Computed values

* 4-atom Sb cluster on TiN(111) terminated by a complete NH layer at the positions of the next N layer, most stable configuration found, no reaction with the surface: RPBE (remark: the same calculation in r2SCAN+rVV10 missed its lab check; another search's cluster is lower in this method; an idealized termination) energy released per atom on forming the adsorbed cluster from free gas-phase atoms (positive if exothermic) 2.14 eV, fragmentation energy into adsorbed clusters of 2 and 2 atoms 2.58 eV
* adsorbate-free GaAs(001)-β2(2×4), reaction Sb(CH3)3(g) → Sb(CH3)2* + CH3* (dissociative adsorption) at the two atoms of one dimer (bare As and bare As), first-layer dimer, supercell area 2.55 nm²: rev-vdW-DF2//r²SCAN+rVV10 (remark: not checked against measurements; the adsorbed state is at another site) E_ads before reaction (negative = bound) -0.99 eV
* Ge(100)-(2×1), with one H on each dimer atom, after replacing 3.1 H per nm² by F, 1.28 nm² cell: r²SCAN+rVV10 (remark: from a provisional projection) initial mean ICOHP of intact Ge–Ge backbonds, surface Ge later bonded to 1 added F -5.08 eV, final-state average ICOHP of the unbroken back bonds to Ge of surface Ge atoms having 1 added F neighbours -5.14 eV
* wurtzite AlN:O with 6.25% anion-site substitution and 2.08% of cation sites vacant for charge compensation, (0001) film at -2% biaxial strain, Al47N45O3 cell, uniform polarization reversal through the layered hexagonal structure: r2SCAN (remark: the same calculation in r2SCAN+rVV10 missed its lab check; real films switch at far lower fields) intrinsic coercive field from max. dE/dP along the path, forward switching 45.9 MV/cm, Ec (intrinsic, max. path slope, backward) 46.0 MV/cm
* hexagonal GaN, Re substituting for Ga (Re_Ga), charge +3, spin 1/2, about Cs symmetry, nucleus: N with 1 Re at 1.86 Å and 3 Ga at 2.06 to 2.14 Å, 1.86 Å from the atom with the most spin: DD-PBE0 on HSE06 geometries (remark: the sign means little, as η is near 1) ¹⁴N quadrupole coupling constant e²qQ/h -0.49 MHz
* TaN (space group P-6m2), Sb on Ta's site: PBEsol on r²SCAN geometries (remark: not checked against measurements) solution energy of Sb relative to bulk Sb and bulk Ta 5.58 eV
* wurtzite BeO (space group No. 186), Nb substituting for Be (Nb_Be): r2SCAN (remark: this charge state isn't settled; may be far off, from a poor partition) net atomic charge of Nb from Bader analysis, defect charge state 0 1.47 e
* zinc-blende InP (space group F-43m), N on P's site next to a vacancy of P, charge +3, atom: In with 1 N at 2.16 Å, 2 P at 2.53 Å and 1 In at 3.40 Å, 2.2 Å from the defect: PBEsol ΔSCF on r²SCAN geometries (remark: such values missed their lab check, which had only other elements; one k-point can split like atoms by about 0.3 eV; less sure, as charge may have moved towards the hole) In 3d XPS chemical shift relative to the defect-free host 1.28 eV
* LiF(100) slab, ligand transfer F* + SiBr4 → Br* + SiFBr3, which hands Br to a top Li atom (originally bonded to 5 F), 1.18 nm² supercell: r²SCAN+rVV10 new bromine–lithium bond length in the product 2.55 angstrom
* regular Si-O bond near the interface of SiO2 on Si0.75Ge0.25(001) strained to Si, 0.6 Å into the Si0.75Ge0.25 from interface 1, total charge 0, reaction: Si-O + HF → Si-F + H-O: RPBE + transition-state theory with a kT/h prefactor (remark: one path at one site in one model; not checked against measurements) log10 of the ZPE-corrected forward rate constant in s⁻¹ at 125 °C 1.3, log10 of the ZPE-corrected forward rate constant in s⁻¹ at 400 °C 6.3, log10 of the reverse-reaction rate per second with zero-point vibrational energy correction, 125 °C 10.3, log10 of the reverse-reaction rate per second with zero-point vibrational energy correction, 400 °C 11.6
* supported Sb_3 cluster on bare RuAl(110), most stable flat-lying geometry: PBEsol d_min(Sb-Sb) in the cluster 3.26 angstrom, shortest adsorbate–Ru(surface) distance 2.54 angstrom, overall charge state of the cluster from Bader charge analysis 0.05 e, total Hirshfeld spin moment of the cluster 0.0 μB, adhesion energy of the cluster to the support, without cluster relaxation energy (positive = attractive) 10.94 eV
* one H sitting in an O vacancy of amorphous In-Ta oxide having In:Ta = 5:1, average over sites: HISS (remark: a learned potential made the glass; not checked against measurements; in r2SCAN it would probably ionise first at some sites) lowest elementary-step migration energy of metal-bound H to another metal, charge +1 1.26 eV, lowest elementary-step barrier for H leaving a metal to become a hydroxyl, charge +1 1.38 eV
* α-Al2O3 (space group No. 167), La substituting for Al complexed with an O vacancy (La_Al–V_O), overall spin moment 0 μB when the defect charge is 0, 1 μB when it is -1: HSE06 + one-dimensional multiphonon theory (remark: such values missed their lab check badly, and real capture can be far faster) direct nonradiative multiphonon electron capture cross section at T = 300 K, initial charge state 0 7.7e-17 cm², direct nonradiative multiphonon electron capture cross section at T = 150 K, initial charge state 0 1.2e-16 cm², direct nonradiative multiphonon electron capture cross section at T = 450 K, initial charge state 0 5.7e-17 cm², electron capture coefficient Cn at 300 K by direct multiphonon capture, initial charge state 0 1.5e-09 cm³/s, thermal activation energy of σn near 300 K, electron capture at q = 0 -0.02 eV
* gas-phase protolysis NbCp(CO)4 + HCl → NbCl(CO)4 + CpH: PW6B95-D3(BJ)//ωB97X-D3(BJ) (remark: the same calculation in ωB97M-V missed its lab check on activation energies; a lower saddle may exist) enthalpy of activation at 298 K (singlet pathway, from separated reactants) 141.6 kJ/mol
* scission of the Si-O bond of SiH(CH3)2-OSiH3 by water in aqueous medium, with SiH(CH3)2-OSiH3 a cluster model of a silylated oxide or low-k film, model with 3 extra explicit waters, reacting directly in pure water without forming an adduct: ωB97M-V/C-PCM//B3LYP-D4 (remark: this method missed its lab check) free energy of the pre-reaction complex with respect to the isolated reactants at 25 °C 33.2 kJ/mol, free-energy barrier from the separated reactants for forming one Si–O bond and cleaving another Si–O bond with 4 hydrogen transfers at 25 °C 128.1 kJ/mol, G(product complex) − G(separated reactants) at 25 °C 31.7 kJ/mol
* interstitial hydrogen in amorphous indium aluminum zinc oxide (In:Al:Zn = 3:1:2), mean over samples, EF = E_CBM, vs. ½H2: r2SCAN (remark: a learned potential made the glass; not checked against measurements) formation energy E^f[X^q] of the lowest-energy site, q = +1 -1.25 eV, formation energy E_f at the most favorable site for charge -1, with the -1 state restricted to the hydride 0.87 eV